DFT results

At the r2SCAN meta-GGA level, ordered Ru2Si0.75Ge2.25 [#1] (remark: doubtful: the cells may differ in a second way, such as a distortion that only some of them made, so their differences needn't come from the stated change) shows an E_form of -0.38 eV per atom. According to DFT-LDA, the (0001) facet of Pd2Se3 [#167] (10.9 Å film) has a workfunction of 5.42 eV. At the HSE06 hybrid DFT level, the (010) facet of Cd2ZnWO6 [#14] (5.5 Å film) shows a surface energy of 0.59 J m-2. According to WC, the (010) facet of anti-PbCl2-type Rb2Te (11.0 Å film) has an electron affinity of 1.06 eV. In experiments on Rb2Te (phase not stated), the electron affinity is 0.5 eV. At the DFT (PBEsol) level, RhNiCu2 [#12] shows a min. internuclear distance of 2.498 Å. At the r2SCAN meta-GGA level, the (100) facet of ScPd7As2 [#139] (4.0 Å film) shows a surface energy of 1.35 J m-2. According to HSE06 hybrid DFT, SnPbGe5Se5Te2 [Imm2] has a theoretical band gap of 0.42 eV. According to r2SCAN meta-GGA, the (001) surface of CaIrGaAl [C2/m] (14.2 Å film) has a density of states within about 0.2 eV of the Fermi energy of 0.409 states/eV per atom. According to r2SCAN meta-GGA, a neutral N vacancy (site 5 of 5) in Ga6N5Sb [Pm] (24-atom cell, from the pure elements) (remark: doubtful) has an E_f of 2.07 eV. At the optB88-vdW level, the H_{i}^{0} defect in HgZn4Se2Te3 [#8] (30-atom cell, from the pure elements) (remark: doubtful: it includes the strain energy of another functional's geometry) shows an E_f of 1.44 eV. At the MVS level, the K_{Sr} defect in SrH2O2 [#62] (1 in 8) shows a theoretical width of the largest electronic gap close to EF of 5.121 eV and a theoretical energy gap between occupied and unoccupied states of 0.000 eV. According to r2SCAN meta-GGA, Ti5CrRh4 [#123] has an E_form of -0.65 eV per atom.